Calculated properties

neutral aqueous hydrolysis of SiH2(GeH3)–GeH3 (a cluster mimicking SiGe) at the Si–Ge bond, without additional explicit water molecules, etchant 1 mol L⁻¹, direct path (no adduct) by ωB97M-V/SMD//B3LYP-D4 (remark: this method missed its lab check; ωB97M-V's barriers for Ge and SiGe are far above those from measured etch rates) → ΔG‡ at 25 °C (maximum rise in G from the reactants or any prior minimum) 161.1 kJ/mol, log10 of the per-bond transition state theory rate in s⁻¹ at 25 °C in pure H2O -15.4
aqueous-phase scission of the silicon–germanium bond in Si(GeH3)(OH)2-GeH3 (a molecular model for SiGe) by the OH⁻ ion, 2 additional explicit water molecules, 1 M etchant, associative mechanism by PBE0-D3(BJ)/SMD//B3LYP-D4 (remark: this method missed its lab check; ωB97M-V's barriers for Ge and SiGe are far above those from measured etch rates) → ΔG‡ at 25 °C (maximum rise in G from the reactants or any prior minimum) 58.6 kJ/mol, log10 of the per-bond transition state theory rate in s⁻¹ at 25 °C in 1 M etchant 2.5